Computed values

Within r²SCAN, tetragonal Cd4 S1 Sb2 (I4/mmm) is found to have a calculated band gap of 0.00 eV.
Within HSE12s, trigonal Bi2 Zn3 (P-3m1) is found to have a calculated band gap of 0.00 eV.